First-principles data

## Fe6CoPdNi2 (space group P4mm)
DFT (PBEsol) results
heat of formation: 0.0 eV atom⁻¹

## NaBiS2 (space group I41/amd)
SevenNet-l3i5+D3(BJ) (machine-learned potential) results
heat of formation: -0.9 eV atom⁻¹

## ordered Mg0.75Zn0.25O (space group P2/m)
DFT-LDA results
remark: doubtful: it includes the strain energy of another functional's geometry
heat of formation: -2.5 eV atom⁻¹

## Zn2SnGeO6 (space group R3)
SevenNet-l3i5 (machine-learned potential) results
heat of formation: -1.5 eV atom⁻¹

## Ba3ZrHf2O9 (space group P4/mmm)
r2SCAN meta-GGA results
heat of formation: -3.7 eV atom⁻¹

## CSiO4 (space group R-3m)
MACE-MPA-0 (machine-learned potential) results
heat of formation: -1.8 eV atom⁻¹

## AuTlMn3O8 (space group Cm)
DFT (PBE) results
remark: doubtful: it includes the strain energy of another functional's geometry
heat of formation: -1.2 eV atom⁻¹

## GaAlO3 (space group R-3c)
PW91 results
heat of formation: -2.4 eV atom⁻¹